Computed values

Q: What does r2SCAN meta-GGA give for the 193Ir Mössbauer spectrum of TbIrGe in Pnma, orthorhombic?
A: The quadrupolar splitting for Ir is 2.40 mm/s, the electric field gradient Vzz at Ir is 13.9 ×10²¹ V/m² and the Ir quadrupolar asymmetry parameter ηQ is 0.86.